Task: estimate the HSE06 hybrid DFT result for the zinc gallium aluminum sulfide ZnGaAlS$_{4}$ (I-4, no. 82).
Answer: calculated energy gap 4.08 eV

Task: estimate the r2SCANh result for the lead zirconium oxide PbZrO$_{4}$ (I4$_{1}$/a, no. 88).
Answer: calculated energy gap 2.93 eV

Task: estimate the r2SCAN meta-GGA result for the scandium tantalum nitride Sc$_{4}$TaN$_{5}$ (I4/m, no. 87).
Answer: calculated energy gap 0.00 eV

Q: What does r2SCAN meta-GGA give for strontium hexafluorozirconate (Cmme, no. 67)?
A: The calculated energy gap is 7.19 eV.

Q: What does r2SCAN+rVV10 give for Ba$_{2}$GeTe$_{2}$Se$_{2}$ (P2$_{1}$/m, no. 11)?
A: The calculated energy gap is 1.11 eV.

Task: estimate the HSE06 hybrid DFT result for Mg5TeSe4 (I-4m2).
Answer: calculated energy gap 2.80 eV

Task: estimate the HSE06 hybrid DFT result for indium oxyfluoride (Fddd, no. 70).
Answer: calculated energy gap 3.11 eV

Task: estimate the r2SCAN meta-GGA result for the potassium sodium aluminum phosphide K$_{2}$NaAlP$_{2}$ (Ibam, no. 72).
Answer: calculated energy gap 2.10 eV